Calculated properties

HSE06 gives F on O's site next to In on Hf's site in monoclinic HfO2 [P21/c] (charge +1, spin 1/2, on the O site with 3 Hf at a mean 2.08 Å, about C1 symmetry, nucleus: O with 2 Hf at 2.04 to 2.10 Å and 1 In at 2.09 Å, 2.81 Å from the atom with the most spin) a principal component of A(¹⁷O) with the smallest absolute value of 0.42 MHz, a ¹⁷O A-tensor eigenvalue of intermediate magnitude of 0.68 MHz, a ¹⁷O HFC principal value Aii (greatest in magnitude) of -14.5 MHz and an A_iso^core(¹⁷O) of 3.90 MHz.
HSE06 gives Hf on Al's site next to a vacancy of O in α-Al2O3 [R-3c] (charge -1, spin 1, about C1 symmetry, nucleus: O with 4 Al at 1.86 to 1.96 Å, 3.44 Å from the atom with the most spin) (remark: the ground state is unsure) a principal component of A(¹⁷O) with the smallest absolute value of -14.6 MHz, a ¹⁷O A-tensor eigenvalue of intermediate magnitude of -14.8 MHz, a ¹⁷O HFC principal value Aii (greatest in magnitude) of -19.7 MHz and an A_iso^core(¹⁷O) of 0.97 MHz.